InP2O4Br [P4/mmm, No. 123] / r2SCAN / electronic DOS in a window of about ±0.2 eV centered on the Fermi energy 0.086 states/eV per atom
Rh2CuV [Fm-3m], on the lattice of Rh2CuPb / PBEsol+SOC (remark: doubtful: the average over energy may be far from the value at the Fermi level itself, and can even change the other way) / electronic DOS in a window of about ±0.2 eV centered on the Fermi energy 0.647 states/eV per atom
SrScIr4 [F-43m, No. 216], using the SrYIr4 cell parameters / PBEsol / electronic DOS in a window of about ±0.2 eV centered on the Fermi energy 0.931 states/eV per atom
InZrCu4 [F-43m, No. 216] / LDA / electronic DOS in a window of about ±0.2 eV centered on the Fermi energy 0.657 states/eV per atom